Simulation summary

With r2SCAN on r2SCAN+rVV10 geometries, we obtain for an F atom (bonded to C; one of 6 alike) of intact adsorbed hexafluoroacetylacetone (enol) on aminated monoclinic HfO2(001) (bridging NH2: 3.8 nm⁻², bridging OH: 3.8 nm⁻²) (θ = 0.95 nm⁻²) (remark: the surface is metastable, as it has a lower form; at best metastable, as a reacted form is lower; a bond of the surface opens) a ground-state q_Bader(F) of -0.67 e, a Bader charge on core-ionised F, counting the hole's positive charge of 0.07 e, a Bader electrons gained by the adsorbate upon core-hole creation (overestimates the charge transfer) of 0.11 and a full span of initial-state F 1s XPS shifts within the set of like atoms (highest − lowest) of 0.37 eV.

With HSE06 (relaxed in HSE06), we obtain for interstitial hydrogen in amorphous indium gallium zinc oxide (In:Ga:Zn = 1:3:2) (remark: a learned potential made the glass; the activation energy is too high, to judge by measurements) a sample-to-sample standard deviation of the long-range migration barrier out of the deepest site, charge state +1 of 0.15 eV.

With HSE06 hybrid DFT, we obtain for Ga on Zr's site in monoclinic ZrO2 in P21/c (charge 0, spin 1/2, about C1 symmetry, nucleus: Zr with 7 O at 2.05 to 2.29 Å, 2.29 Å from the atom with the most spin) (remark: a lower, rearranged state exists; the isotropic part lacks core polarization) a ⁹¹Zr anisotropic hyperfine coupling constant b (A∥ = a + 2b) of 0.58 MHz.

With DD-RSH-CAM, we obtain for a Pt(La) center in rhombohedral AlLaO3 in R-3c (remark: a further charge may be stable) a maximum stable charge state of 3 e and a lowest thermodynamically stable charge state of -3 e.

Calculations on substitutional Zn on an Si site near the amorphous SiO2/amorphous InGaZnO4 interface (distance to interface 1 = 2.3 Å, in a-SiO2, O coordination number 4) with HSE06 hybrid DFT (remark: one site in one model) yield a net spin moment of the cell at charge +1 of 1 Bohr magnetons, a shortest interatomic distance from the Zn atom to a bonded neighbour, O, charge state +1 of 1.734 angstrom, an IAO charge of the Zn atom, charge state +1 of 1.50 e and a largest atomic Hirshfeld spin population, on O, charge state +1 of 0.48 Bohr magnetons.

Calculations on β-Ga2O3:S (C2/m, [S] = 6.3×10²⁰ cm⁻³, on 1.11% of O sites) (periodic array of neutral dopants, site beside 3 Ga (1 of them tetrahedral), at the undoped r2SCAN lattice, site symmetry m) with r2SCAN meta-GGA (remark: not checked against measurements) yield an average bond length around S of 2.241 angstrom, a shortest distance from S to an atom in its first coordination shell of 2.180 angstrom, a maximum S–ligand bond length of 2.272 angstrom, a displacement of the S atom from its ideal lattice site of 0.42 angstrom and an average nearest-neighbor distance of the replaced atom in the undoped crystal of 1.909 angstrom.

With HSE06 ΔSCF on r2SCAN+rVV10 geometries, we obtain for a surface Si atom (bonded to Si and 2 Ge, and to Cl of the adsorbate; 0.4 Å below the adsorbate-free surface's top heavy atom; one of 2 alike) beside reacted Cl2 (split into 2 × Cl (on Si)) on Si0.5Ge0.5(100)-p(2×2) (clean, asymmetric-dimer model) (θ = 0.82 nm⁻²) (remark: one random arrangement of the alloy; other products may be lower) a BE(Si 2p3/2) relative to E_vac of the surface prior to adsorption (single-line experimental calibration) of 104.78 eV and a silicon 2p3/2 core-electron binding energy shift (ΔCEBE) from the same level in the substrate of 0.55 eV.

Calculations on one impact of a neutral 25 eV Ar atom on a-Al2O3 with F (reconstructed) (incident along the surface normal, impact point 0.1 Å from the centre of the widest gap among the topmost atoms, path 0.39 Å from Al at 1.4 Å below the top and 1.55 Å from O at 0.9 Å below the top, substrate at 0 K, depths relative to the highest host atom, positive downward) with r2SCAN molecular dynamics (remark: one trajectory, not a mean; a learned potential made the glass) yield a kinetic energy (KE) of the substrate atoms at a simulation time of 241.7 fs of 8.15 eV.

Calculations on Mo substituting for Ti at the (131) twin boundary in C54 TiSi2 (one solute atom per 0.73 nm², with a the shortest axis and c the longest) with DFT (PBEsol) (remark: not checked against measurements) yield a ΔE_seg for the lowest-energy segregation site, bulk TiSi2 substitutional reference (negative = attractive) of 0.09 eV.

Calculations on an ordered monolayer of the carboxylic acid C19H38O2 (R-COOH → RCOO* + ½ H2, R = octadecyl) on pristine Cu(110) (5.58 molecules/nm², 1 per cell) with BEEF-vdW on rev-vdW-DF2 geometries (remark: this kind of calculation missed its lab check; such changes were mostly too negative; a thicker slab binds a little more weakly) yield a work function change upon coating of 0.08 eV.

Calculations on an O atom (neighbours Ga at 1.98 Å (which has 5 O), Zn at 2.00 Å (4 O), In at 2.10 Å (5 O), Zn at 2.13 Å (5 O)) in amorphous In-Ga-Zn-O (In:Ga:Zn = 2:1:2) (non-defective cell, melt-quench realization 6, spectrum broadened by 1 eV, photon energies calibrated using the experimental ZnO peak) with r2SCAN with a full core hole (remark: not checked against measurements; a learned potential made the glass) yield an O K-edge absorption cross section at the 1st of 3 peaks of 1.15 Mb, an O K-edge XAS peak cross-section (peak 2 of 3) of 0.66 Mb and a maximum cross-section of the 3rd of 3 peaks in the O K-edge absorption spectrum of 0.38 Mb.

With r2SCAN + harmonic transition-state theory, we obtain for Ar migration by the interstitial mechanism in IrSi in Pnma (on the way Ar takes a site of Si and pushes that atom out, in the fastest direction, along [010]) (remark: not checked against measurements; the small cell strains the interstitial, raising its energy; the small cell strains the saddle, raising its energy; one saddle of the network is mostly a move of host atoms, with an assumed prefactor; a lower path may have been missed; most of the impurity would be trapped at vacancies, so a measured diffusivity would be lower) a log₁₀[D(100 °C)/(m² s⁻¹)] of -39.5, a log₁₀[D(400 °C)/(m² s⁻¹)] of -25.1, a log₁₀[D(800 °C)/(m² s⁻¹)] of -18.4, a diffusion E_a (local Arrhenius slope, 400 °C) of 2.39 eV and a base-10 logarithm of the Arrhenius prefactor for diffusion in m²/s at 400 °C of -7.2.

Calculations on the (O(P)–N(P)) defect complex in zinc-blende InP (charge +1, atom: N with 4 In at 2.19 to 2.28 Å, part of the defect) with PBEsol ΔSCF on r2SCAN geometries (remark: such values missed their lab check; one k-point can split like atoms by about 0.3 eV) yield a N 1s XPS chemical shift vs. N on the P site (q = 0) of 0.32 eV.

Calculations on an In atom (bonded to 6 O; 3.95 Å from the defect) at an O vacancy holding one H (charge +1; as H on metal; the missing O was bonded to 1 In, 1 Ga and 1 Zn; nearest metals Ga at 1.8 Å, In at 2.1 Å, Zn at 2.3 Å, Ga at 3.1 Å and In at 3.7 Å) in amorphous In-Ga-Zn-O (In:Ga:Zn = 3:2:1) with LAK on r2SCAN geometries (remark: such values missed their lab check, which had only other elements; a learned potential made the glass) yield a ¹¹⁵In NMR quadrupolar coupling parameter C_Q of -206 MHz.

Calculations on an O atom (bonded to 3 Ga; 3.02 Å from the defect) at an O vacancy with one H 2.9 Å away (charge -1; as H on metal; the missing O was bonded to 3 Ga; the metals nearest to the vacant site are Ga at 1.6 Å, Ga at 1.6 Å, Ga at 2.1 Å, Ga at 3.4 Å and Ga at 3.4 Å) in a-GaZnO (Ga:Zn = 5:1) with HSE06 on r2SCAN geometries (remark: such values missed their lab check; a learned potential made the glass; metals trap two of the electrons) yield a ¹⁷O NMR quadrupolar coupling parameter C_Q of 4.98 MHz.

Calculations on an ordered monolayer of the carboxylic acid C9H18O2 (R-COOH → RCOO* + H*, R = octyl, H* on a surface anion) on bare GaN(10-10) with rev-vdW-DF2 (remark: not checked against measurements; a small difference, which magnifies errors) yield a differential reaction energy per molecule from 2.43 to 3.04 molecules/nm² (negative = favorable) of -4.1 eV and a differential reaction energy per molecule from 3.04 to 4.06 molecules/nm² (negative = favorable) of -2.6 eV.

With r2SCAN-D4//ωB97X-D3(BJ), we obtain for the reactant complex of the gas-phase ligand exchange Ru(acac)3 + BH3 → RuH(acac)2 + BH2OC(CH3)(CHC(CH3)(O)) (doublet; acac: acetylacetonate) (remark: not checked against measurements) an enthalpy relative to the separated reactants at 298 K of -74.1 kJ mol⁻¹.

With r2SCAN meta-GGA, we obtain for a (111)-oriented surface of cubic HfC in Fm-3m (16.1 Å slab cleaved between layers 1.34 Å apart to expose Hf and C on opposite faces, positions optimized in the 1×1 cell, carbon lying 1.15 Å below the highest atom of the hafnium face) (remark: r2SCAN probably overstates the clean faces' magnetism; may depend on the slab's thickness) an outward relaxation relative to the bulk-terminated position of 0.06 angstrom, an in-plane shift Δr_∥ from the bulk lattice site of 0.00 angstrom, a QTAIM atomic charge of -2.15 e, a nearest C–Hf separation of 2.217 angstrom and a local magnetic moment of 0.00 Bohr magnetons.

Calculations on the band of the scissor of NH2 bonded to Si (4 modes per cell) at the reacting site before the step N-H* + HfCl4 → N-HfCl3* + HCl on amorphous Si3N4 surface terminated with 4.3 NH2 and 4.3 NH groups per nm² (slab model with a cell area of 1.2 nm²) with DFT (PBEsol) (remark: not checked against measurements; one small patch, and a learned potential made the glass) yield an IR intensity per cell with the field normal to the surface of 91 km/mol.

With rev-vdW-DF2, we obtain for an ordered monolayer of the sulfonic acid C12H26O3S (R-SO3H → RSO3* + ½ H2, R = dodecyl) on pristine RuAl(110) (3.19 molecules/nm², 2 per cell) (remark: this kind of calculation missed its lab check; r2SCAN+rVV10's magnetism here may be an artefact) a monolayer thickness d between the uppermost atoms of the uncoated substrate and of the molecules, neglecting H of 12.1 angstrom.

With PBEsol ΔSCF on r2SCAN+rVV10 geometries, we obtain for a C atom (bonded to 3 H and O; one of 4 alike) of intact adsorbed Ti(OMe)4 on clean NiSi(010) surface (indexed in Pnma with b as the shortest axis) (θ = 0.89 nm⁻²) (remark: not checked against measurements; the thin slab distorts; the surface is metastable, as it has a lower form; partly dissociated, with a bond stretched by over 18%) a core-level C 1s binding-energy shift (relative to C bonded to 3 H and O in gaseous Ti(OMe)4, after adding the adsorbate-free surface's work function) of -0.48 eV.

With LAK on r2SCAN geometries, we obtain for an O atom (bonded to 3 Ga at 1.85 to 1.95 Å) in a-GaZnO (Ga:Zn = 2:1) (undefected host, quenched structure no. 5) (remark: such values missed their lab check; a learned potential made the glass) a ¹⁷O NMR quadrupolar coupling parameter C_Q of 5.48 MHz.

With ωB97M-V//ωB97X-D3(BJ), we obtain for the gas-phase ion-pair formation e⁻ + SeMe(OSiMe3) → Se(OSiMe3)⁻ + CH3⁺ + e⁻ (remark: not checked against measurements) a thermodynamic energy threshold E_thr at 0 K of 10.28 eV.

Calculations on an O atom (bonded to 1 In and 2 Ga; 3.21 Å from the defect) at an O vacancy (charge +2; the missing O was bonded to 2 Ga; nearest metals Ga at 2.2 Å, Ga at 2.7 Å, Ga at 2.9 Å, In at 3.4 Å and In at 3.5 Å) in a-InGaO (In:Ga = 1:2) with r2SCAN meta-GGA (remark: not checked against measurements; a learned potential made the glass; without the cell's charged background, about 0.2 eV higher per unit of positive charge; with the core hole its sign may differ) yield an O 1s XPS binding energy shift (initial-state approximation) referenced to the mean of all O sites in the defect-free film of 0.33 eV and an initial-state ΔBE(O 1s) vs. the same atom without the defect of -0.14 eV.

Calculations on a surface Al atom (bonded to 9 Al, and to Si of the adsorbate; 0.1 Å above the adsorbate-free surface's top heavy atom) beside intact adsorbed Si2Cl6 on pristine Al(111) (θ = 0.91 nm⁻²) with r2SCAN+rVV10 (remark: partly dissociated, with a bond stretched by over 18%; at best metastable, as a reacted form is lower) yield a minimum bond distance r_min(Al–Al) of 2.84 angstrom, a maximum Al–Al bond length of 2.89 angstrom and an interatomic distance of the Al-Si bond (substrate to adsorbate) of 2.49 angstrom.

With HISS, we obtain for Pt on Si's site next to interstitial C in diamond cubic Si in Fd-3m (net spin 1 μB at charge +1 and 0 μB at charge 0, in a metastable form at charge +1) (remark: the same atoms are lower as another defect; the spin is unsure; such values missed their lab check) a structural relaxation energy of the q = +1 state from the atomic positions of the q = 0 state of 0.14 eV, a S_HR in charge state +1, from the geometry of charge state 0 of 6.4, an effective vibrational energy ħΩ of the charge +1 state along the +1/0 configuration coordinate of 21 meV, a structural relaxation energy of the q = 0 state from the atomic positions of the q = +1 state of 0.14 eV, a S_HR in charge state 0, from the geometry of charge state +1 of 6.3 and an effective vibrational energy ħΩ of the charge 0 state along the +1/0 configuration coordinate of 21 meV.

With PBEsol on HSE06 geometries, we obtain for the (V(B)–C(N)) defect complex in zinc-blende BN (charge 0, spin 1, about C3v symmetry, nucleus: B with 4 N at 1.53 to 1.58 Å, 1.53 Å from the atom with the most spin, mean of 3 alike) an isotropic ¹¹B hyperfine coupling constant of -5.74 MHz, an A_dip(¹¹B) (A∥ = A_iso + 2A_dip) of 0.97 MHz and a Voronoi spin population of the atom of -0.001 electrons.

With r2SCAN on r2SCAN+rVV10 geometries, we obtain for a C atom (in C10H10O3Y; bonded to H, 2 C and Y; C-C 1.40 Å, C-Y 2.64 Å) of the adsorbed product of the step O-Y(C5H5)2* + O3 → O-Y(C5H5)(C5H5O3)* (earlier: YCp3 binds at O-H and loses Cp as CpH) on SiO2(101) (α-cristobalite, single SiOH: 4.9 nm⁻²) (θ = 0.61 nm⁻²) (remark: the product may have lower forms) a ground-state q_Bader(C) of -0.20 e, a Bader charge on core-ionised C, counting the hole's positive charge of -1.24 e and a Bader electrons gained by the adsorbate upon core-hole creation (overestimates the charge transfer) of 0.09.

With LAK on r2SCAN geometries, we obtain for an O atom (bonded to 2 Ga; 3.21 Å from the defect) at interstitial H (charge +1; as a hydroxyl; nearest metals Ga at 2.4 Å, Ga at 2.7 Å, Ga at 3.1 Å, Ga at 3.3 Å and Ga at 3.3 Å) in Ga2O3 (amorphous) (remark: such values missed their lab check; a learned potential made the glass) a ¹⁷O NMR quadrupolar coupling parameter C_Q of 5.36 MHz.

With transition-state theory with Eckart tunneling on CCSD(T)//ωB97X-D3(BJ), we obtain for the gas-phase abstraction Ta(CH3)3Cl2 + Cl → Ta(CH2)(CH3)2Cl2 + HCl (remark: not checked against measurements; overstated, as the saddle lies below the reactants; its basis overbinds saddles with such heavy atoms, so the barrier is probably too low) a log10 k at 100 °C (high-pressure limit, k in cm³ molecule⁻¹ s⁻¹) of -10.1, a log10 k at 200 °C (high-pressure limit, k in cm³ molecule⁻¹ s⁻¹) of -10.4, a log10 k at 300 °C (high-pressure limit, k in cm³ molecule⁻¹ s⁻¹) of -10.5 and a log10 k at 400 °C (high-pressure limit, k in cm³ molecule⁻¹ s⁻¹) of -10.6.

With PBE0-D3(BJ)//ωB97X-D3(BJ), we obtain for the gas-phase ligand exchange Ti(CH3)2Cp2 + Zn(C2H5)2 → Ti(C2H5)(CH3)Cp2 + Zn(C2H5)(CH3) (remark: not checked against measurements) an enthalpy of activation at 298 K (singlet pathway, from separated reactants) of 86.4 kJ mol⁻¹.

With B2GP-PLYP-D3(BJ)//ωB97X-D3(BJ), we obtain for the gas-phase dissociative ionization e⁻ + ZrF2(NMe2)2 → ZrF2(NMe2) + NMe2⁺ (rearranged) + 2 e⁻ (remark: not checked against measurements) a thermodynamic energy threshold E_thr at 0 K of 9.57 eV.